Calculated properties

PBE+D3(BJ) run on InAlO3 in R3m, N substituting for O (site 1 of 3), 16.7% N finished: net μ_spin per cell = 1 μ_B, largest single-site spin moment (m_max) = 0.592 μ_B
WC run on trigonal Al2GaP3 in P3m1, No. 156, Si dopant on a P site (next to 1 Al and 3 Ga), 16.7% Si (remark: doubtful) finished: net μ_spin per cell = 0.306 μ_B, largest single-site spin moment (m_max) = 0.094 μ_B
PBE run on KTaO3 in Pm-3m, Ba substituting for K, 25% Ba (remark: doubtful) finished: net μ_spin per cell = 0.250 μ_B, largest single-site spin moment (m_max) = 0.047 μ_B
PBE run on trigonal GaInN2 in P3m1, No. 156, neutral vacancy on the In sublattice (site 2 of 3), 36-atom cell finished: net μ_spin per cell = 3 μ_B, largest single-site spin moment (m_max) = 0.500 μ_B
PBEsol run on alpha-Ge3N4, neutral vacancy on the Ge sublattice (site 1 of 2), 28-atom cell finished: net μ_spin per cell = 4 μ_B
PBEsol run on GeSi2N4 in Pm, neutral N vacancy (site 5 of 8), 28-atom cell (remark: doubtful) finished: net μ_spin per cell = 0.204 μ_B, largest single-site spin moment (m_max) = 0.043 μ_B
r²SCAN run on monoclinic AlGa2P3 in Cm, No. 8, neutral vacancy on the Ga sublattice, 30-atom cell finished: net μ_spin per cell = 3.001 μ_B, largest single-site spin moment (m_max) = 0.289 μ_B
PBEsol run on monoclinic BC7Li8 in C2/m, No. 12, far pair finished: net μ_spin per cell = 2 μ_B, largest single-site spin moment (m_max) = 0.135 μ_B, defect–defect interaction energy (negative if attractive) = -0.021 eV
PBE run on tetragonal Cr2O4Zn in I4_1/amd, No. 141, F dopant on an O site, 1 in 16 (remark: doubtful: the moment doesn't fit the electron count, so bands are partly filled on this k-mesh) finished: net μ_spin per cell = 0.888 μ_B, largest single-site spin moment (m_max) = 3.048 μ_B
PBE run on S2Zr, As dopant on a S site in a sheet, under +1% of biaxial strain in its plane, 12.5% As (remark: doubtful: the moment doesn't fit the electron count, so bands are partly filled on this k-mesh) finished: net μ_spin per cell = 0.750 μ_B, largest single-site spin moment (m_max) = 0.239 μ_B
PBE run on tetragonal GeO4Zr in I-4m2, No. 119, Nb dopant on a Zr site, 1 in 5 (remark: doubtful) finished: net μ_spin per cell = 0.227 μ_B, largest single-site spin moment (m_max) = 0.149 μ_B
LDA run on Sc4GeTe7 in P-3m1, I substituting for Te (site 4 of 4), 1 in 21 (remark: doubtful: the moment doesn't fit the electron count, so bands are partly filled on this k-mesh) finished: net μ_spin per cell = 0.582 μ_B, largest single-site spin moment (m_max) = 0.091 μ_B
PBEsol run on tetragonal Co2S4Zn in I4_1/amd, No. 141, Al dopant on a Zn site, 1 in 4 (remark: doubtful) finished: net μ_spin per cell = 0.212 μ_B, largest single-site spin moment (m_max) = 0.026 μ_B
revPBE run on monoclinic LaNb2O8Y in C2, No. 5, H dopant on an O site (site 1 of 4), 12.5% H (remark: doubtful: the run may have ended in a false, metastable or unconverged electronic or spin state) finished: net μ_spin per cell = 0.001 μ_B, largest single-site spin moment (m_max) = 0.000 μ_B
PBE run on vacancy-ordered double perovskite Rb2TeCl6 in Fm-3m, neutral Cl interstitial, 36-atom cell finished: net μ_spin per cell = 1 μ_B, largest single-site spin moment (m_max) = 0.226 μ_B
HSE06 run on trigonal Al4S2SeTe in P3m1, No. 156, neutral vacancy on the Al sublattice (site 4 of 4), 32-atom cell (remark: doubtful) finished: net μ_spin per cell = 0.000 μ_B, largest single-site spin moment (m_max) = 0.000 μ_B
r²SCAN+D3(BJ) run on montroydite (HgO) in Pnma, P substituting for O, 1 in 16 finished: net μ_spin per cell = 1 μ_B, largest single-site spin moment (m_max) = 0.292 μ_B
PBE run on GaP, neutral Ga self-interstitial, 32-atom cell (remark: doubtful) finished: net μ_spin per cell = 0.012 μ_B, largest single-site spin moment (m_max) = 0.000 μ_B
LDA run on β-N4Si3, neutral vacancy on the N sublattice (site 1 of 2), 28-atom cell (remark: doubtful) finished: net μ_spin per cell = 0.264 μ_B, largest single-site spin moment (m_max) = 0.088 μ_B
PBE run on trigonal Hg2S3SeZn2 in P3m1, No. 156, neutral Se on the Hg site (next to 3 S and 1 Se), 32-atom cell finished: net μ_spin per cell = 2 μ_B, largest single-site spin moment (m_max) = 0.932 μ_B
LDA run on Y2ScAlO6 in P-6m2, neutral Li interstitial, 30-atom cell (remark: doubtful) finished: net μ_spin per cell = 0.000 μ_B, largest single-site spin moment (m_max) = 0.000 μ_B
PBEsol run on Na2TaNbO6 in C2, neutral Na vacancy (site 2 of 2), 30-atom cell finished: net μ_spin per cell = 0.988 μ_B, largest single-site spin moment (m_max) = 0.073 μ_B
LDA run on epsilon-MoO3, N dopant on an O site (2-fold site), 8.33% N finished: net μ_spin per cell = 1 μ_B, largest single-site spin moment (m_max) = 0.645 μ_B
r²SCAN run on tausonite (O3SrTi), neutral O self-interstitial, 40-atom cell finished: net μ_spin per cell = 2 μ_B, largest single-site spin moment (m_max) = 1.184 μ_B
r²SCAN run on rhombohedral AlInSb2 in R3m, No. 160, Pb dopant on an Al site, 1 in 7 (remark: doubtful) finished: net μ_spin per cell = 0.248 μ_B, largest single-site spin moment (m_max) = 0.020 μ_B
PBEsol run on orthorhombic HfO4Zr in Cmmm, No. 65, Bi dopant on a Zr site, 1 in 4 (remark: doubtful) finished: net μ_spin per cell = 0.499 μ_B, largest single-site spin moment (m_max) = 0.101 μ_B
r²SCAN+D4 run on GaInS2, neutral vacancy on the In sublattice in a sheet, 36-atom cell finished: net μ_spin per cell = 1 μ_B, largest single-site spin moment (m_max) = 0.225 μ_B
PW91 run on spherocobaltite (CCoO3), Cu dopant on a Co site, 1 in 8 (remark: doubtful: the moment doesn't fit the electron count, so bands are partly filled on this k-mesh) finished: net μ_spin per cell = 3.855 μ_B, largest single-site spin moment (m_max) = 2.571 μ_B
HSE06+D3(BJ) run on trigonal AsGa3InP3 in P3m1, No. 156, neutral vacancy on the As sublattice, 32-atom cell (remark: doubtful) finished: net μ_spin per cell = 0.500 μ_B, largest single-site spin moment (m_max) = 0.062 μ_B
PBE run on α-cristobalite O2Si in P4_12_12, No. 92, Sb dopant on a Si site, 1 in 8 finished: net μ_spin per cell = 1 μ_B, largest single-site spin moment (m_max) = 0.214 μ_B
PBEsol run on trigonal As2In3P in P3m1, No. 156, neutral vacancy on the As sublattice (site 2 of 2), 24-atom cell (remark: doubtful: the moment doesn't fit the electron count, so bands are partly filled on this k-mesh) finished: net μ_spin per cell = 0.771 μ_B, largest single-site spin moment (m_max) = 0.035 μ_B
r²SCAN run on monoclinic H2LiN in C2, No. 5, neutral vacancy on the N sublattice, 32-atom cell finished: net μ_spin per cell = 1 μ_B, largest single-site spin moment (m_max) = 0.073 μ_B